crystal	case	functional	remark	energy of segregation from the most favorable bulk Mo site (negative for exothermic segregation) [eV]
H_i in bcc Mo at the asymmetric Σ75 GB (3 -4 0)/(2 -11 10), 52.2°	site ranked 148 of 210 from the most stable by a learned potential, 0.67 solute atoms per nm²	PBEsol	not checked against measurements	-0.18